Simulation summary

r2SCAN+rVV10 gives monoclinic Cu5KS3 (P2/m, No. 10) a heat of formation of -0.45 eV/atom. DFT (r2SCAN) predicts that Cs2HgSn (C2) has a heat of formation of -0.32 eV/atom. DFT (r2SCAN) predicts that orthorhombic Al2BaSi2 (Pnma, No. 62) has a heat of formation of -0.37 eV/atom. r2SCAN+rVV10 gives tetragonal BaTl4Te3 (P4/ncc, No. 130) a heat of formation of -0.78 eV/atom. DFT (r2SCAN) predicts that tetragonal FeMn2Ge (I4/mmm, No. 139) has a heat of formation of -0.08 eV/atom. DFT (r2SCAN) gives Ba2AcNbO6 (Imm2) a heat of formation of -3.21 eV/atom. DFT (r2SCAN) gives Ni2PdBe2 (P4/mmm) a heat of formation of -0.37 eV/atom. DFT (r2SCAN) predicts that cubic BiRhTb (F-43m, No. 216) has a heat of formation of -0.86 eV/atom. r2SCAN+U gives orthorhombic MnBaSi2O6 (Fdd2, No. 43) a heat of formation of -2.87 eV/atom. DFT (r2SCAN) predicts that MgNi6Si6 (P6/mmm) has a heat of formation of -0.40 eV/atom. r2SCAN+U predicts that NiTeO4 (I41md) has a heat of formation of -1.18 eV/atom. r2SCAN+rVV10 predicts that elpasolite YKCs2F6 has a heat of formation of -3.65 eV/atom. r2SCAN+rVV10 predicts that H-phase AlTi2N has a heat of formation of -1.33 eV/atom. DFT (r2SCAN) gives GdPtSn (Pnma) a heat of formation of -1.12 eV/atom. r2SCAN+rVV10 predicts that ScZr2ICl6 (P312) has a heat of formation of -2.03 eV/atom. DFT (r2SCAN) predicts that tetragonal InKRb2F6 (P42/mmc, No. 131) has a heat of formation of -2.90 eV/atom.